First-principles data

Task: estimate the r2SCAN+U result for Bi1 Mg30 O32 V1 in P4/mmm, No. 123.
Answer: average Bader volume per Bi atom 17.8 Å3, average Bader volume per Mg atom 4.6 Å3, average Bader volume per V atom 9.6 Å3 and average Bader volume per O atom 14.3 Å3

Task: estimate the r2SCAN+rVV10 result for Ag3 Cl8 Pb1 in Cm, No. 8.
Answer: average Bader volume per Ag atom 17.9 Å3, average Bader volume per Pb atom 23.2 Å3 and average Bader volume per Cl atom 27.9 Å3

Task: estimate the r2SCAN meta-GGA result for Al1 Cr1 Zr1 in Imma, No. 74.
Answer: average Bader volume per Zr atom 17.2 Å3, average Bader volume per Cr atom 17.9 Å3 and average Bader volume per Al atom 17.8 Å3

Task: estimate the r2SCAN meta-GGA result for SrRh2Zn2 in I4/mmm.
Answer: average Bader volume per Sr atom 18.1 Å3, average Bader volume per Rh atom 22.3 Å3 and average Bader volume per Zn atom 15.9 Å3

Q: What does r2SCAN meta-GGA give for Cu2 La1 Zn2 in I4/mmm, No. 139?
A: The average Bader volume per La atom is 22.2 Å3, the average Bader volume per Cu atom is 17.5 Å3 and the average Bader volume per Zn atom is 16.7 Å3.

Q: What does r2SCAN meta-GGA give for As1 Ca1 F1 O4 Zn1 in C2/c, No. 15?
A: The average Bader volume per Ca atom is 12.1 Å3, the average Bader volume per Zn atom is 8.5 Å3, the average Bader volume per As atom is 7.6 Å3, the average Bader volume per O atom is 14.6 Å3 and the average Bader volume per F atom is 12.0 Å3.

Q: What does r2SCAN+rVV10 give for Rb2HfBr2F4 in I4/mmm?
A: The average Bader volume per Rb atom is 27.5 Å3, the average Bader volume per Hf atom is 10.6 Å3, the average Bader volume per Br atom is 44.4 Å3 and the average Bader volume per F atom is 17.8 Å3.

Q: What does r2SCAN meta-GGA give for Pt1 Rh1 Si2 Y1 in P4/nmm, No. 129?
A: The average Bader volume per Y atom is 14.6 Å3, the average Bader volume per Rh atom is 19.6 Å3, the average Bader volume per Pt atom is 25.5 Å3 and the average Bader volume per Si atom is 12.0 Å3.

Q: What does r2SCAN meta-GGA give for CuInTiSe2S in Cmcm?
A: The average Bader volume per Cu atom is 12.2 Å3, the average Bader volume per In atom is 24.0 Å3, the average Bader volume per Ti atom is 9.8 Å3, the average Bader volume per Se atom is 27.7 Å3 and the average Bader volume per S atom is 21.8 Å3.

Q: What does r2SCAN meta-GGA give for double perovskite Ba2CaReO6 in Fm-3m, No. 225?
A: The average Bader volume per Ba atom is 22.9 Å3, the average Bader volume per Ca atom is 10.7 Å3, the average Bader volume per Re atom is 9.1 Å3 and the average Bader volume per O atom is 13.5 Å3.

Q: What does r2SCAN meta-GGA give for Ca3UN4 in P2/c?
A: The average Bader volume per Ca atom is 12.4 Å3, the average Bader volume per U atom is 15.4 Å3 and the average Bader volume per N atom is 16.5 Å3.

Task: estimate the r2SCAN meta-GGA result for Ag5 La4 Ni2 in P2/m, No. 10.
Answer: average Bader volume per La atom 23.2 Å3, average Bader volume per Ni atom 18.6 Å3 and average Bader volume per Ag atom 26.5 Å3